{"formula": "tetragonal ZnHgSe2", "sg": "P-4m2, No. 115", "xc": "LDA", "formation energy from the elements [eV/atom]": -0.41}